Calculated properties

Compound	Space group	System	Method	Remark	Result
Y2AgSi	Fm-3m	-	rSCAN	-	E_f -0.52 eV per atom
MgCd3In2Bi2	Fmmm	-	r2SCAN meta-GGA	-	N(E) within ~0.4 eV of EF 0.389 states/eV per atom; max. Γ phonon freq. (computed cell) 171.8 cm^-1
Tl4CdSb4Te	R3m	-	PET-MAD-S 1.6 (machine-learned potential)	-	G_VRH 15.13 GPa; modulus of elasticity (Hill average) 40.25 GPa; elastic constant C11 65.32 GPa; elastic constant C12 28.92 GPa; elastic constant C13 24.96 GPa; elastic constant C33 67.47 GPa
Ni2In	Fd-3m	-	DFT (PBEsol)	-	E_f -0.05 eV per atom
Pt5Co4	I4/mmm	-	DFT (PBEsol)	-	incompressibility 252 GPa
ordered In0.5Al0.25Ga0.25Se	I-42m	-	DFT-LDA	-	mean atomic volume 23.8 Å3/atom
ordered Cs1.5Rb0.5CuAs0.5P0.5	Pm	-	PET-OMAD-S (machine-learned potential)	-	mean atomic volume 31.6 Å3/atom
LiScAuTl	F-43m	-	r2SCAN meta-GGA	-	E_f -0.53 eV per atom
Ta3Nb3CN2	P3m1	-	HSE12+SOC	-	theoretical band gap 0.00 eV
D03 GaFe3	-	shear strain of +6.75% between the [001] and [110] directions	r2SCAN+rVV10	-	magnetic moment 1.89 μB per atom
AlRhTa	Imma	-	r2SCAN meta-GGA	without LO-TO splitting	highest optical phonon frequency at Γ 521 cm^-1
Sn2VS3Se3	R3	-	HSE06+D3(BJ)	-	mean atomic volume 21.7 Å3/atom
Sn2CdPbSe4	P2/m	+0.8% biaxial strain parallel to (001)	BEEF-vdW	-	lowest zone-center optical phonon frequency (negative if imaginary) -31.91 cm^-1
Zn2CdS3	P3m1	+0.8% biaxial strain parallel to (11-20)	Stillinger-Weber (force field)	-	mean atomic volume 21.6 Å3/atom
Fe2Pt5Co	I4/mmm	-	PET-OMat-S (machine-learned potential)	-	incompressibility 180 GPa
Sr3Al2As3P	C2	-	HISS	-	theoretical band gap 2.14 eV
ordered Hf0.5Zr0.5S0.75Se1.25	P3m1	-1.5% biaxial strain parallel to (0001)	rev-vdW-DF2	-	mean atomic volume 23.4 Å3/atom
Cu2Ge	Fm-3m	-	SCAN	-	N(E) within ~0.2 eV of EF 0.363 states/eV per atom; average Fermi velocity 10.90 10⁵ m/s
Zn2Pd2Ca	I4/mmm	-	HSE12s	-	lowest zone-center optical phonon frequency (negative if imaginary) 78.13 cm^-1
LiClF2	C2/m	-	PET-MAD-S 1.6+D3(BJ) (machine-learned potential)	without LO-TO splitting	highest optical phonon frequency at Γ 482 cm^-1
Ni2LaCaSi4	Amm2	at 2 GPa	r2SCAN meta-GGA	-	theoretical band gap 0.00 eV
Au2BaP4	Fddd	+2% biaxial strain parallel to (010)	DFT (PBEsol)	-	strain energy 2.798 meV per atom; mean in-plane stress σ∥ (positive = tensile) 1.008 GPa
CdCu2GeS2Se2	C2	-	r2SCAN+rVV10+SOC	-	mean atomic volume 21.1 Å3/atom
Pd5MgTe	P4/mmm	-	M06-SX	-	N(E) within ~0.2 eV of EF 0.208 states/eV per atom
Li2SiSSe2	Cmc2_1	-	HLE16	-	theoretical min. direct gap 3.027 eV
Sn2Cu	I4/mcm	fixed AgSn2 cell	HSE06 hybrid DFT	without LO-TO splitting	highest optical phonon frequency at Γ 94 cm^-1
Cu2Mg2Ba	I4/mmm	-	DFT-LDA	-	N(E) within ~0.2 eV of EF 0.561 states/eV per atom
Hg3SSeTe	Cm	-	DFT-LDA	without LO-TO splitting	highest optical phonon frequency at Γ 259 cm^-1
Sn2HfO6	P-31m	+2.4% [0001] uniaxial strain	DFT (PBEsol)	-	strain energy 3.241 meV per atom; uniaxial stress σ (positive in tension) 3.631 GPa
YRhCuSi2	I-4m2	on the lattice of YAuCuSi2	DFT (PBEsol)	-	room-temperature resistivity 28.8 μΩ-cm
SnNi2	Fd-3m	-	r2SCAN meta-GGA	-	E_f 0.06 eV per atom
Ta2WMo3	Amm2	-	PET-MAD-S 1.6 (machine-learned potential)	-	incompressibility 186 GPa